{"formula": "Si3GeSn2", "sg": "Imm2", "case": "biaxial ε∥ = +1.5%, (001) plane", "xc": "HSE", "remark": "doubtful: the step to a band edge, which was taken from another method's bands, may not hold here", "calculated minimum direct band gap [eV]": 0.760}
{"formula": "Al12P6As3BiSb2", "sg": "P1", "xc": "HSEsol", "calculated minimum direct band gap [eV]": 1.290}
{"formula": "In2AlAs3", "sg": "I-4m2", "case": "in the unit cell of In2AlP3", "xc": "HSE06@PBE", "calculated minimum direct band gap [eV]": 1.703}
{"formula": "ordered Sc0.5Al0.5N", "sg": "P4/mmm", "xc": "vdW-DF-C09", "calculated minimum direct band gap [eV]": 0.642}